When a (0001)-oriented Dy3Co11B4 surface in P6/mmm, no. 191 is calculated with RPBE, the adsorption energy of N by RPBE is -1.13 eV.
When a (001)-oriented UHf3C4 surface in P4/nmm, no. 129 is calculated with RPBE, the adsorption energy of N by RPBE is -1.27 eV.
We ran RPBE on a (11-21)-oriented Fe2P-type dimanganese phosphide surface and found that its adsorption energy of N by RPBE is -1.27 eV.
We ran RPBE on a (4-3-11)-oriented TiAl12 surface in R-3, no. 148 and found that its adsorption energy of N by RPBE is -1.17 eV.
When a (110)-oriented La4C5 surface in Pbam, no. 55 is calculated with RPBE, the adsorption energy of N by RPBE is -1.37 eV.